## clean Cu(111), bis(ethylcyclopentadienyl)ruthenium adsorbed on a full inhibitor layer of 1,3-diisopropylimidazol-2-ylidene (bound by IiPr → IiPr*; 1.3 per nm²), 1.48 nm² surface unit cell
r2SCAN+rVV10 results
remark: not checked against measurements
molecular adsorption energy (negative if bound): -0.81 eV

## bare cubic TaN(100), distorted, pentakis(dimethylamido)tantalum adsorbed on a full inhibitor layer of aniline (bound by aniline → C6H6N* + ½ H2; 3.9 per nm²), less one molecule per cell,, 1.54 nm² cell, gas at 10 Pa
transition-state theory on optB88-vdW//r2SCAN+rVV10 results
remark: not checked against measurements; its electronic state is in doubt; the ideal slab's distortion is peculiar to this cell; with estimated vibrations
log10 of the equilibrium fractional coverage by the intact molecule, ignoring reactions (250 °C): -4.2

## amorphous HfO2 surface bearing 6.7 OH groups per nm², reaction SiH3(nBu) → SiH2(nBu)* + H* (with one of the surface's OH pulled off it and onto the Si in the product's settled form, so that the unit has no bond to the surface; SiH3(nBu) = butylsilane), 1.19 nm² surface unit cell
optB88-vdW//r2SCAN+rVV10 results
remark: not checked against measurements; a product has no bond to the surface, and might desorb; one patch of a glass that a learned potential made
reaction energy (from the separated reactants to the adsorbed products, with the surface annealed): -0.30 eV

## amorphous WO3 with 4.1 OH per nm² (a model of tungsten's native oxide), carrying the product of MoO2(acac)2 → MoO2(acac)* + acac*, reaction MoO2(acac)* + H2 → (MoO2(acac)·H2)* (with its H-H bond parted), 1.46 nm² surface unit cell
r2SCAN+rVV10 results
remark: one patch of a glass that a learned potential made; other bonds change too; the path was followed in a higher electronic state; the precursor's own reaction is doubtful
length of the new H-O bond in the product (shorter of two): 0.97 Å
length of the new H-O bond in the product (longer of two): 0.97 Å

## amorphous Si3N4 with surface densities of 4.3 NH2 and 4.3 NH per nm², HfCl4 adsorbed on a full inhibitor layer of phenol (bound by phenol → C6H5O* + H*; 1.7 per nm²), 1.16 nm² surface unit cell
transition-state theory on optB88-vdW//r2SCAN+rVV10 results
remark: not checked against measurements; one patch of a glass that a learned potential made; the slab has a lower form; with estimated vibrations
Arrhenius activation energy of molecular desorption (250 °C): 1.95 eV
log10 of the rate constant of molecular desorption in s⁻¹ (150 °C): -4.5
log10 of the rate constant of molecular desorption in s⁻¹ (250 °C): 0.0
log10 of the rate constant of molecular desorption in s⁻¹ (350 °C): 3.0

## bare TiN(100), reaction [C5H7O2]* + Mo(CO)6 → [C5H7O2]Mo(CO)5* + CO at a full inhibitor layer of acetylacetone (enol) (bound by Hacac → C5H7O2* + ½ H2; 3.4 per nm²), 1.78 nm² cell
rev-vdW-DF2//r2SCAN+rVV10 results
remark: not checked against measurements; from a constrained structure, not a true saddle; its electronic state is in doubt
activation barrier (from the adsorbed state): 4.33 eV

## amorphous SiO2 surface bearing 4.1 OH groups per nm², reaction O-H* + Ir(acac)3 → O-Ir(acac)2* + Hacac (Ir(acac)3 = tris(acetylacetonato)iridium) at a full inhibitor layer of (dimethylamino)trimethylsilane (bound by SiMe3(NMe2) + H* → SiC3H9* + C2H7N; 2.8 per nm²), less one molecule per cell,, 1.45 nm² surface unit cell
HSE06-D3(BJ)//r2SCAN+rVV10 results
remark: not checked against measurements; from a constrained structure, not a true saddle; one patch of a glass that a learned potential made; the slab has a lower form; the top may be a constrained point on the way into the layer
transition-state energy (relative to the separated reactants): 0.70 eV

## clean Ru(0001), TiBr4 adsorbed on a full inhibitor layer of aniline (bound by aniline → C6H6N* + ½ H2; 1.9 per nm²), 1.57 nm² slab cell, gas phase at 10 Pa
transition-state theory on rev-vdW-DF2//r2SCAN+rVV10 results
remark: not checked against measurements; with estimated vibrations
log10 of the equilibrium fractional coverage by the intact molecule, ignoring reactions (400 °C): -4.5

## clean W(110), reaction [C2H6N]* + AlMe3 → Me* + [C2H6N]AlMe2 (AlMe3 = trimethylaluminium) at a full inhibitor layer of bis(dimethylamino)dimethylsilane (bound by SiMe2(NMe2)2 → SiC4H12N* + C2H6N*; 1.3 per nm²), 1.48 nm² slab cell, gas phase at 10 Pa
transition-state theory on rev-vdW-DF2//r2SCAN+rVV10 results
remark: not checked against measurements; from a constrained structure, not a true saddle; the top may be a constrained point on the way into the layer; with estimated vibrations
log10 of the net rate per site in s⁻¹, ignoring competing reactions (150 °C): -2.2
log10 of the net rate per site in s⁻¹, ignoring competing reactions (250 °C): -2.2
log10 of the net rate per site in s⁻¹, ignoring competing reactions (350 °C): -2.1

## bare Mo(110), reaction [C3H4F3S]* + MoCl5 → Cl* + [C3H4F3S]MoCl4 at a full inhibitor layer of CF3C2H4SH (bound by CF3C2H4SH → C3H4SF3* + ½ H2; 5.9 per nm²), 1.54 nm² cell, gas at 10 Pa
transition-state theory on rev-vdW-DF2//r2SCAN+rVV10 results
remark: not checked against measurements; a structure isn't fully relaxed; from a constrained structure, not a true saddle; the top may be a constrained point on the way into the layer; with estimated vibrations
Arrhenius activation energy of the reaction from the adsorbed state (400 °C): 5.34 eV
log10 of the rate constant of the reaction from the adsorbed state in s⁻¹ (400 °C): -27.6
log10 of the reaction probability per collision (400 °C): -42.7

## non-crystalline RuO2 skin on Ru(0001) carrying 3.8 OH groups per nm² (native oxide of ruthenium, modelled), reaction RuCpEt(CO)2 → Ru(C5H5)(CO)2* + Et* (RuCpEt(CO)2 = dicarbonyl(cyclopentadienyl)(ethyl)ruthenium), 1.57 nm² surface unit cell
r2SCAN+rVV10 results
remark: this method missed its lab check on barriers; one patch of a glass that a learned potential made
activation barrier (from the adsorbed state): 0.72 eV
transition-state energy (relative to the separated reactants): -0.41 eV

## wurtzite CoO(0001) with 5.7 bridging OH per nm² (a model of native cobalt oxide), reaction Ru(tmm)(CO)3 → Ru(tmm)(CO)2* + CO (Ru(tmm)(CO)3 = tricarbonyl(trimethylenemethane)ruthenium) at a full inhibitor layer of butylphosphonic acid (bound by BuPO3H2 → PC4H10O3* + H*; 2.8 per nm²), less one molecule per cell,, 1.40 nm² slab cell, gas phase at 10 Pa
transition-state theory on optB88-vdW//r2SCAN+rVV10 results
remark: not checked against measurements; a product has no bond to the surface, and might desorb; an unconfirmed saddle; the separated products may be too high; this method nearly closes the oxide's gap; with estimated vibrations
log10 of the net rate per site in s⁻¹, ignoring competing reactions (150 °C): -9.4
log10 of the net rate per site in s⁻¹, ignoring competing reactions (250 °C): -7.6
log10 of the net rate per site in s⁻¹, ignoring competing reactions (350 °C): -6.4

## pristine amorphous Al2O3, HfCl4 adsorbed on a full inhibitor layer of aniline (bound by aniline → C6H6N* + H*; 2.7 per nm²), less one molecule per cell,, 1.11 nm² slab cell, gas phase at 10 Pa
transition-state theory on rev-vdW-DF2//r2SCAN+rVV10 results
remark: not checked against measurements; one patch of a glass that a learned potential made; with estimated vibrations
log10 of the equilibrium fractional coverage by the intact molecule, ignoring reactions (250 °C): -0.2

## hydroxylated monoclinic ZrO2(-111), with 4.5 bridging OH per nm², reaction C2H5O* + H2O → EtOH + OH* at a full inhibitor layer of ethanol (bound by EtOH + OH* → C2H5O* + H2O; 4.5 per nm²), 1.33 nm² cell
rev-vdW-DF2//r2SCAN+rVV10 results
remark: r2SCAN+rVV10 missed its lab check on layers' densities and losses; a lower path may exist
activation barrier (from the adsorbed state): 0.83 eV
transition-state energy (relative to the separated reactants): -0.27 eV

## bare W-terminated WC(0001), reaction Hf(NMe2)4 → C8H23HfN4* + H* (by C-H scission; Hf(NMe2)4 = tetrakis(dimethylamido)hafnium) at a full inhibitor layer of aniline (bound by aniline → C6H6N* + ½ H2; 3.4 per nm²), less one molecule per cell,, 0.88 nm² surface unit cell
r2SCAN+rVV10 results
remark: not checked against measurements; crowded by its periodic images; the layer has a lower form
activation barrier (from the adsorbed state): 0.48 eV

## hydroxylated wurtzite ZnO(0001) (5.6 bridging OH/nm²), tetrakis(dimethylamido)hafnium adsorbed on a full inhibitor layer of (dimethylamino)trimethylsilane (bound by SiMe3(NMe2) + H* → SiC3H9* + C2H7N; 2.8 per nm²), less one molecule per cell,, 1.44 nm² slab cell, gas phase at 10 Pa
transition-state theory on rev-vdW-DF2//r2SCAN+rVV10 results
remark: not checked against measurements; the polar slab has an unscreened field; with estimated vibrations
log10 of the equilibrium fractional coverage by the intact molecule, ignoring reactions (250 °C): -8.5

## Cu2O(100) with 5.6 bridging OH per nm² (a model of copper's native oxide), carrying the product of O-H* + CoCp2 → O-Co(C5H5)* + CpH, H2 adsorbed, 1.43 nm² surface unit cell
transition-state theory on rev-vdW-DF2//r2SCAN+rVV10 results
remark: not checked against measurements; a bond of the adsorbed molecule is much longer than in the gas; the precursor's own reaction is doubtful
log10 of the rate constant of molecular desorption in s⁻¹ (150 °C): 12.9